Calculated properties

rhombohedral Zr$_{2}$WTi$_{2}$C$_{5}$ (space group R3m), B substituting for C ($\mathrm{B_{C}}$) (next to 3 Ti and 3 W), 1/20 substitution / HSE06 hybrid DFT / substitutional energy -0.2 eV
monoclinic Y$_{6}$In$_{5}$Ga (space group C2/m), neutral Y vacancy defect ($\mathrm{Vac_{Y}}$) (next to 1 Ga, 7 In and 6 Y), 36-atom supercell / r2SCAN meta-GGA / average outward breathing displacement of the defect's nearest neighbours -0.117 angstrom / maximum host-atom displacement 0.314 angstrom